First-principles data

crystal & space group & method & m$_{e}$* [m0] \\
\hline
CrF$_{6}$Np & R$\bar{3}$ & r²SCAN+U & 2.50 \\
Br$_{8}$Sr$_{3}$V & C222 & r²SCAN+U+rVV10 & 3.30 \\